DFT-HSE06 run on cubic pyrochlore calcium pyrotantalate finished: theoretical band gap = 3.8 eV